Calculated properties

r²SCAN+SOC gives a neutral Al interstitial in CaPd4Al6 intermetallic (P-6m2) (33-atom cell, chemical potentials of the pure elements) (remark: doubtful: it includes the strain energy of another functional's geometry) an E_f of 1.23 eV.

r²SCAN+SOC gives a neutral vacancy on the Y sublattice in YPtZnAl2 intermetallic (I4mm) (25-atom cell, chemical potentials of the pure elements) an E_f of 4.16 eV.

vdW-DF2 predicts that a neutral Cd vacancy (site 2 of 2) in Cd3SnTe4 (I-42m) (32-atom cell, from the pure elements) (remark: doubtful) has an E_f of 1.02 eV.

HSE06+D3(BJ) gives a neutral H interstitial in Pt4SSe7 (P3m1) (36-atom cell, from the pure elements) (remark: doubtful: it includes the strain energy of another functional's geometry) an E_f of 0.74 eV.

DFT-LDA gives a neutral vacancy on the Co sublattice in ZrCo3Ni3Ge6 (zirconium cobalt nickel germanide) (P31m) (39-atom cell, chemical potentials of the pure elements) (remark: doubtful: it includes the strain energy of another functional's geometry) an E_f of 1.04 eV.

r2SCAN meta-GGA gives neutral interstitial H in C2Ge6Si5Sn3 (P1) (32-atom cell, chemical potentials of the pure elements) an E_f of -0.89 eV.

r²SCAN+D3(BJ) gives a neutral vacancy on the S sublattice in AsSSc (P4/nmm) (48-atom cell, chemical potentials of the pure elements) (remark: doubtful) an E_f of 4.03 eV.

SOGGA predicts that a neutral vacancy on the Ir sublattice in Mo3Ir2Cu3 intermetallic (R32) (32-atom cell, chemical potentials of the pure elements) (remark: doubtful: it includes the strain energy of another functional's geometry) has an E_f of 3.44 eV.

rev-vdW-DF2 gives a neutral Te interstitial in W2TiMoTe8 (P-6m2) (36-atom cell, from the pure elements) (remark: doubtful: it includes the strain energy of another functional's geometry) an E_f of 2.36 eV.

r2SCAN meta-GGA predicts that a neutral Y vacancy (14-fold site) in Y5Ni2Sn (Fmmm) (32-atom cell, from the pure elements) has an E_f of 1.29 eV.

rev-vdW-DF2 predicts that a neutral Sc vacancy (next to 11 Sc and 1 Ta) in Sc8Ta (I4/mmm) (27-atom cell, Ta-rich) (remark: doubtful: it includes the strain energy of another functional's geometry) has an E_f of 1.85 eV.

HSE06 hybrid DFT predicts that a neutral Al vacancy (site 1 of 2) in InAl4N5 (Imm2) (50-atom cell, from the pure elements) (remark: doubtful: it includes the strain energy of another functional's geometry) has an E_f of 9.78 eV.

BLYP predicts that neutral interstitial Li in CdZn5S6 (cadmium zinc sulfide) (R3) (24-atom cell, chemical potentials of the pure elements) (remark: doubtful: it includes the strain energy of another functional's geometry) has an E_f of 1.11 eV.

DFT (PBEsol) gives a neutral vacancy on the As sublattice (site 3 of 3) in La2Co3PtAs4 (lanthanum cobalt platinum arsenide) (P-4m2) (30-atom cell, chemical potentials of the pure elements) an E_f of 3.96 eV.

MACE-MPA-0 (machine-learned potential) gives a neutral Mg antisite on the Zr site in Mg2ZrO4 (magnesium zirconium oxide) (Fd-3m) (28-atom cell, chemical potentials of the pure elements) an E_f of 5.79 eV.

PET-OMat-S (machine-learned potential) predicts that neutral interstitial He in TaPd5Al intermetallic (P4/mmm) (28-atom cell, chemical potentials of the pure elements) has an E_f of 1.24 eV.